Calculations on Zr_Sc in Ni2Sc2O7 (space group Fd-3m) (chemical potential limit: equilibrium with host decomposition phases) with r2SCAN with HSE06 band edges (remark: further charges may be stable) yield an E_form (E_F at midgap) of -0.30 eV.
Calculations on W_Ta in double perovskite Sr2ScTaO6 (space group P21/c) (at the chemical potential limit most favorable to the defect) with r2SCAN with HSE06 band edges (remark: further charges may be stable) yield an E_form (E_F at midgap) of -1.40 eV.
Calculations on Fe_Mg in MgSeO3 (space group Pnma) (at the chemical potential limit most favorable to the defect) with r2SCAN with HSE06 band edges yield an E_form (E_F at midgap) of 0.96 eV.
Calculations on Al_Ti in K2NiF4-type Sr2TiO4 (at the chemical potential limit most favorable to the defect) with r2SCAN with HSE06 band edges (remark: further charges may be stable) yield an E_form (E_F at midgap) of -0.12 eV.
With r2SCAN with HSE06 band edges, we obtain for In on W's site in In6WO12 (space group R-3) (in the growth that favours it most) (remark: further charges may be stable) an E_form (E_F at midgap) of 3.89 eV.
With r2SCAN with HSE06 band edges, we obtain for Ca_Nd in Nd(SO4)(OH) (space group P21/c) (at the chemical potential limit most favorable to the defect) (remark: further charges may be stable) an E_form (E_F at midgap) of -0.01 eV.
With r2SCAN with HSE06 band edges, we obtain for Al_Zn in SrZnO2 (space group Pnma) (at the chemical potential limit most favorable to the defect) (remark: further charges may be stable) an E_form (E_F at midgap) of -0.32 eV.
With r2SCAN with HSE06 band edges, we obtain for Al_Hf in RbHfF5 (space group Cmce) (at the chemical potential limit most favorable to the defect) an E_form (E_F at midgap) of 0.03 eV.
Calculations on O_N in CaMg3GeN4 (space group Cm) (2a position, fractional coordinates 0.73, 0, 0.33, equilibrated with the crystal's decomposition phases) with r2SCAN with HSE06 band edges (remark: further charges may be stable) yield an E_form (E_F at midgap) of 0.90 eV.
Calculations on Ga_Be in RbBe2P3O10 (space group C2/c) (at the chemical potential limit most favorable to the defect) with r2SCAN with HSE06 band edges yield an E_form (E_F at midgap) of 0.79 eV.
With r2SCAN with HSE06 band edges, we obtain for Cl on O's site in Ba3W2O9 (space group R-3c) (site 18e at 0.85 0 0.25, in the growth that favours it most) (remark: further charges may be stable) an E_form (E_F at midgap) of 1.10 eV.
Calculations on Ta_Zr in BaZr2F10 (space group C2/c) (at the chemical potential limit most favorable to the defect) with r2SCAN with HSE06 band edges yield an E_form (E_F at midgap) of -1.41 eV.